First-principles data

r2SCAN+D3(BJ) run on HfS₃ (hafnium trisulfide) (space group P2₁/m) finished: mean atomic volume = 20.2 Å^3/atom
HSEsol run on Mg₅Zr₃Ta (space group Imm2) finished: mean atomic volume = 21.7 Å^3/atom
HISS+SOC run on LuAlSi(110) surface (space group Cmcm), 14.7-Å-thick slab finished: calculated band gap = 0.00 eV
MACE-MPA-0 (machine-learned potential) run on MgHf₅Ir₆ (space group C2/m), Pt incorporated on the Ir sublattice (next to 6 Hf, 4 Ir and 2 Mg), on 1 of 12 sublattice sites finished: ΔE_sub = -0.10 eV